Computed values

rhombohedral Al3Mo2V2 [R-3m], (0001) surface plane, 18.4 Å film / HSE06 / computed band gap 0.00 eV
Sc3Ru2Al [P4/mmm], (110) surface, 9.1 Å film / optB88-vdW / computed band gap 0.00 eV
bismuth selenobromide (BiSeBr), two-dimensional structure / HSE06 (remark: doubtful) / electron affinity 4.46 eV
rhombohedral BiHgAs [R3m], (11-20) surface plane, 6.0 Å film / SG4 / electron affinity 4.18 eV
tetragonal Zn2SrP2 [I4/mmm], Cu_Zn, 1 in 10 / HSE06 (remark: doubtful: it includes the strain energy of another functional's geometry) / substitution energy 0.67 eV
VSi2 [P3212], Pb substituting for V, 1 in 9 / r2SCAN+SOC (remark: doubtful: it includes the strain energy of another functional's geometry) / substitution energy 7.49 eV
L21 InCu2Gd, (1 1 0) surface plane, 7.0 Å film / PBEsol / mean distance to the nearest neighbour 2.750 Å / distance between the film's outermost nuclei 4.862 Å / shortest distance between two atoms 2.730 Å
rhombohedral TaHfC2 [R-3m], Ta_Hf^0, 28-atom cell, from the pure elements / PET-OMat-S (machine-learned potential) / defect formation energy 0.92 eV